Calculated properties

Within GGA-PBEsol, the Si-decorated (11-21)[1-100] symmetric tilt grain boundary in hcp Ru (with 1.19 solute atoms per square nanometre) (remark: the same calculation in r2SCAN missed its lab check) is found to have a minimum segregation energy over all sites, relative to the most stable bulk Ru site (negative if bound) of -0.77 eV.